DFT results

Within HSE06, Na4MgZnCl4Br4 in No. 71 is found to have a volume per atom of 26.0 Å^3/atom.